First-principles data

When TaNi5 (F-43m) (+2.4% [111] uniaxial strain, lateral dimensions fixed) is calculated with DFT (r2SCAN), the mean distance to the nearest neighbour is 2.436 Å, the shortest distance from Ta to its first shell of neighbours is 2.703 Å and the longest distance from Ta to its first shell of neighbours is 2.899 Å.

When Ga3AlPAs3 (Pmm2) is calculated with GW (G₀W₀@HSE06), the calculated band gap is 2.14 eV.

We ran DFT (PBEsol) on La5YO9 (P31m) and found that its elastic Debye temperature is 344.1 K.

When Nb3CoAl3Ge2 (P-62m) is calculated with DFT (r2SCAN), the phonon-limited resistivity at 300 K is 76.8 μΩ cm.

When BaPdGa3 (I4mm) is calculated with DFT (PBEsol), the lowest optical phonon at the zone centre (negative if imaginary) is 74.53 cm⁻¹, the resistivity from phonons at 300 K (in the basal plane) is 20.36 μΩ cm, the resistivity from phonons at 300 K (along c) is 33.36 μΩ cm, the electron-phonon coupling constant λ is 0.535 and the electrons' mean free path at 300 K is 6.212 nm.

We ran DFT (r2SCAN) on AlBAs2 (P-4m2) (under biaxial strain of +1% in the (001) plane) and found that its lattice constant a is 3.696 Å, its lattice constant c is 5.383 Å, its density is 4.237 g/cm³, its mean distance to the nearest neighbour is 2.234 Å, its shortest distance from B to its first shell of neighbours is 2.177 Å and its longest distance from B to its first shell of neighbours is 2.177 Å.

We ran OFR2 on 1T-PdSe2 (P-3m1) (ε_[0001] = +2%, uniaxial) and found that its density of states within about 0.2 eV of the Fermi level is 0.403 states/eV per atom, its mean Fermi velocity is 5.103 10⁵ m/s, its energy relative to the unstrained cell is 0.848 meV/atom and its uniaxial stress, positive in tension is 0.855 GPa.

We ran MACE-MPA-0 (machine-learned potential) on ordered Cs0.5K0.5H (R3m) (remark: without LO-TO splitting) and found that its highest zone-center phonon frequency is 795 cm-1.